Calculated properties

We ran r2SCAN on hexagonal Ti₄SnC₂Bi (P6̄m2) and found that its mean interband ε2 from 800 to 2500 nm is 32.